Calculated properties

| compound | space group | system | functional | remark | result |
|---|---|---|---|---|---|
| vacancy-ordered double perovskite K2SeBr6 | - | - | PET-MAD-S 1.6 (machine-learned potential) | - | energy of formation -1.14 eV/atom |
| RbSnBr3 (rubidium tin bromide) | Pm-3m | biaxial ε_∥ = -1%, (111) plane | DFT (PBE) | without LO-TO splitting | top optical phonon 40 cm-1 |
| PtSi (platinum silicide) | P63mc | - | SevenNet-l3i5 (machine-learned potential) | doubtful: it relaxed to a cell whose proportions differ from the given one's by over 8% | energy relative to the Pnma structure 259.0 meV/atom |
| Ni | Im-3m | - | DFT (PBE) | doubtful | density of states within about 0.2 eV of the Fermi level 1.641 states/eV per atom |
| Sn6SSe5 | C2/m | - | PW91 | - | volume 27.9 Å³/atom |
| BaPbTiSnO6 | Imm2 | - | DFT (PBE) | - | lattice constant a 5.516 Å; lattice constant b 5.572 Å; lattice constant c 9.849 Å; density 6.661 g/cm³; mean distance to the nearest neighbour 2.064 Å |
| ordered Hf0.5Zr0.5O2 | Pc | biaxial ε_∥ = -1.5%, (001) plane | DFT (PBE) | - | energy relative to the unstrained cell 6.973 meV/atom; mean in-plane stress, positive in tension -6.657 GPa |
| GaN (gallium nitride) | Fm-3m | constrained to the ScN lattice | DFT (PBEsol) | - | mean distance to the nearest neighbour 2.236 Å; mean distance from the Ga site to its 6 nearest neighbours 2.236 Å |